| Crystal | Symmetry | Case | Method | Remark | Result | experiment |
|---|---|---|---|---|---|---|
| FePtNiCu | I-4m2 | - | WC | - | net moment 0.99 μB/atom | - |
| AlCoPtTi | Pmma | - | r²SCAN | - | energy of formation -0.64 eV/atom | - |
| CoPt₂W | Ama2 | - | optPBE-vdW | - | computed band gap 0.00 eV | - |
| BCr₂ | I4/mcm | - | r2SCAN+rVV10 | - | energy of formation -0.24 eV/atom | - |
| Ir₂LiSi | Fm-3m | - | r2SCAN+rVV10 | - | computed band gap 0.00 eV | - |
| ordered Mg₀.₇₅Zn₀.₂₅Se | P-43m | - | PBEsol | - | highest zone-centre vibration of the computed cell 305.0 cm⁻¹; median energy of the optical transitions 5.660 eV; Poisson's ratio (Hill average) 0.351; longitudinal speed of sound in a polycrystal 4.457 km/s; transverse speed of sound in a polycrystal 2.136 km/s; elastic Debye temperature 244.0 K | - |
| InP | P4₂/mnm | - | HSE06 | - | mean electron mass 0.09 m_e | InP (zincblende, F-43m): electron mass = 0.078 m_e |
| Mo₂PtRuSi₂ | Pmc2₁ | superlattice with 1/1 periodicity | SOGGA | - | density of states within about 0.4 eV of the Fermi level 0.738 states/eV per atom | - |
| rock-salt CV | - | - | PBEsol+DMFT | - | computed band gap 0.00 eV | band gap = 0 eV (NaCl type, a metal, no gap) |
| CrHfN₂ | I4₁/amd | - | GAM | doubtful: it includes the strain energy of another functional's geometry | energy of formation -0.49 eV/atom | - |
| Heusler Co₂FeGa | - | - | PBEsol+SOC | - | density of states within about 0.4 eV of the Fermi level 0.526 states/eV per atom; largest spin moment on one atom 2.735 μB; largest orbital moment on one atom, in size 0.052 μB | - |
| TiRhCu2Ni2 | P-4m2 | 2 + 2 superlattice | PBEsol | - | volume 12.0 Å³/atom | - |
| GeTi | Pnma | - | PBEsol | - | density of states within about 0.4 eV of the Fermi level 0.430 states/eV per atom | - |
| Ba2FeRuO6 | Fm-3m | - | HSE06 | - | computed band gap 1.49 eV | - |
| AuBaSi | P-6m2 | - | WC | - | density of states within about 0.4 eV of the Fermi level 0.692 states/eV per atom | - |
| NbTe2 | P-6m2 | - | rVV10 | - | density of states within about 0.4 eV of the Fermi level 0.814 states/eV per atom | - |
| Zr2Co2Ni | Immm | - | r2SCAN+rVV10 | - | density of states within about 0.4 eV of the Fermi level 1.081 states/eV per atom | - |
| GeIr₄Sc₂Sn | P4/nmm | superlattice with 2/2 periodicity | r²SCAN | - | density 13.77 g/cm³; mean distance to the nearest neighbour 2.737 Å; lattice constant a 4.218 Å; lattice constant c 14.23 Å; mean distance from Sn to its 12 nearest neighbours 2.867 Å; mean distance from Ge to its 12 nearest neighbours 2.802 Å | - |
| AlBBi₄In₄P₂ | C222 | superlattice with 1/1 periodicity | PET-OMAD-S (machine-learned potential) | - | volume 29.3 Å³/atom | - |
| AlCa₂La₂Zn₂ | R-3m | superlattice with 2/2 periodicity | HSE06 | - | computed band gap 0.00 eV | - |
| ClCrS | - | sheet, parallel-stacked bilayer, Cl on top of Cr | rVV10 | doubtful | electron affinity 5.47 eV | - |
| AuCuIn₂Pt₄ | P4/nmm | superlattice with 2/2 periodicity | SevenNet-l3i5 (machine-learned potential) | - | bulk modulus 169 GPa | - |
| BO₄W | I-4 | - | r²SCAN | - | computed band gap 0.00 eV | - |
| La₄PSe₂Te | P2/m | - | PBEsol | - | density of states within about 0.4 eV of the Fermi level 0.469 states/eV per atom | - |